formula & case & functional & remark & k$_f$,H/k$_f$,D at 125 °C & k$_f$,H/k$_f$,D at 400 °C & hydrogen/deuterium rate ratio of the back reaction at 125 °C & hydrogen/deuterium rate ratio of the back reaction at 400 °C \\
\hline
Si dangling-bond defect of the Si_2O≡Si type near the interface of SiO$_2$ on Si(001) & 1.2 Å into the Si from interface 1, total charge 0, reaction: Si-H + NH3 → Si-NH2 + H2 & r²SCAN + harmonic transition-state theory & one path at one site in one model; only H's modes are counted; no tunnelling; not checked against measurements & 4.8 & 2.7 & 2.2 & 2.1 \\